tetragonal Pt5GaP (101) surface (P4/mmm, no. 123), terminated by a half layer of Pt over Pt and Pt by DFT-r2SCAN -> surface formation energy 1.67 J/m^2
beta-Lu2Si2O7 (010) surface, terminated by Lu over 2 O by DFT-r2SCAN -> surface formation energy 1.54 J/m^2
rhombohedral LaFeO3 (R-3c), (10-14) surface, ending in O over LaFeO by r²SCAN+U -> surface formation energy 1.13 J/m^2
Y2SiO4S (Pbcm), (010) surface, ending in Y over 2 O by DFT-r2SCAN -> surface formation energy 1.05 J/m^2
cubic Co2VGa (111) surface (Fm-3m, no. 225), terminated by a half layer of Ga over Co by DFT-r2SCAN -> surface formation energy 2.84 J/m^2
monoclinic Cu(BF4)2 (100) surface (C2/m, no. 12), terminated by F over B, F and 2 F by r²SCAN+rVV10 -> surface formation energy 0.17 J/m^2
trigonal BaMg5Bi4 (0001) surface (P-3m1, no. 164), terminated by a half layer of Mg over Bi by r²SCAN+rVV10 -> surface formation energy 0.40 J/m^2
tetragonal Ti8PdZn3 (106) surface (P4/mmm, no. 123), terminated by Ti8PdZn3 over Ti8PdZn3 by DFT-r2SCAN -> surface formation energy 2.00 J/m^2
triclinic NaTbP2S6 (-112) surface (P-1, no. 2), terminated by a half layer of S over a half layer of S and S by DFT-r2SCAN -> surface formation energy 0.28 J/m^2
BaNiGe (Pnma), (101) surface, ending in Ba over BaGe by DFT-r2SCAN -> surface formation energy 0.66 J/m^2
orthorhombic Ba5As4 (001) surface (Cmce, no. 64), terminated by 2 Ba over As by r²SCAN+rVV10 -> surface formation energy 0.55 J/m^2
orthorhombic La2MgZnSe5 (010) surface (Cmc2_1, no. 36), terminated by Se over Se by DFT-r2SCAN -> surface formation energy 0.51 J/m^2